Formula, Symmetry, Functional, Result
Pt3Sc3Li2, #193, r²SCAN, calculated band gap 0.00 eV
In3Se4, C2/m, r²SCAN, bulk modulus K 29 GPa